r2SCAN+D4 predicts that In2S3 (R-3m) has a calculated band gap of 0.99 eV. As measured, In2S3 (β, I41/amd) has a band gap of 2.0 eV.